optB88-vdW//rev-vdW-DF2 predicts that MoF$_6$* on Si-precovered Mo(321), 5.4 Si nm⁻² (cell cross-section 1.11 nm^2) (remark: the same calculation in rev-vdW-DF2 missed its lab check on clean surfaces) has an E$_{ads}$ (negative if bound) of -2.24 eV.